The B step (close-packed, with a triangular microfacet) on the (111) surface of NiSi2 (fluorite structure, unreconstructed, terrace ending in a whole Si-Ni-Si layer, one layer high, from the vicinal (553) surface with terraces 14.3 Å wide, third lowest-energy edge termination in PBEsol at midway chemical potentials, whose least coordinated atom is Si with 4 neighbours, with 1 more Si atom per period than the crystal and its terraces would have, mean over the Si atoms with 6 neighbours within 2.80 Å) was studied in DFT (PBEsol), where its outward relaxation perpendicular to the vicinal surface relative to the bulk-terminated position equals -0.15 Å and its average bond length change relative to bulk equals -2.1 %.
Within r2SCAN+rVV10, an O atom (in C6H20HfN3O3Zr; bonded to H, Hf and Zr) of the adsorbed product of the step Hf-O-H* + Zr(NMe2)4 → Hf-O-Zr(NMe2)3* + HNMe2 (earlier: HfCl4 binds at O-H and loses Cl as HCl, then H2O replaces the grafted group's Cl with OH, releasing HCl (three times)) on α-cristobalite SiO2(101) with 4.9 Q³ silanols/nm² (adsorption density 0.61 nm⁻²) (remark: the product may have lower forms) is found to have a bonded O–H distance of 0.96 Å, a bonded O–Hf distance of 2.02 Å, a bonded O–Zr distance of 2.38 Å and a height relative to the topmost heavy atom of the surface before adsorption of 2.5 Å.
Within RPBE//rev-vdW-DF2, the reaction Sc(Me-amd)2* → Sc(Me-amd)* + Me-amd* on Al/Sc-terminated Al3Sc(111) (Me-amd: N,N'-dimethylacetamidinate) (remark: this method puts whole depositions too far uphill) is found to have a ΔE_rxn (species adsorbed separately) of 0.97 eV.
Within r2SCAN+rVV10, the reaction O-H* + Ru(dmpd)2 → O-Ru(dmpd)* + Hdmpd (Ru(dmpd)2 = bis(2,4-dimethylpentadienyl)ruthenium) on amorphous Ta2O5 with 4.7 OH/nm² (simulation cell cross-section 1.27 nm²) (remark: one patch of a glass that a learned potential made; the slab has a lower form) is found to have a lower bound on the imaginary frequency along the reaction coordinate at the transition state of 1191 cm^-1 and a zero-point energy correction to the transition-state energy relative to the separated reactants of -0.08 eV.